Calculated properties

formula & case & method & remark & ¹¹⁵In quadrupolar coupling constant C_Q [MHz] & electric field gradient asymmetry parameter \\
\hline
a-InGaO (In:Ga = 2:1) & In atom (with a share of the trapped electrons; neighbours O at 2.11, 2.12, 2.24 and 2.39 Å; nearest metal Ga at 2.65 Å; 3.33 Å from the defect) at interstitial H (charge -1; as a hydroxyl; nearest metals In at 2.4 Å, Ga at 2.4 Å, In at 2.6 Å, In at 2.6 Å and In at 3.1 Å) & LAK on r2SCAN geometries & such values missed their lab check, which had only other elements; a learned potential made the glass; metals trap two of the electrons, and in HSE06 such forms are almost never as stable as charge +1; includes a lasting rearrangement of the glass; the sign means little, as η is near 1 & -338 & 1 \\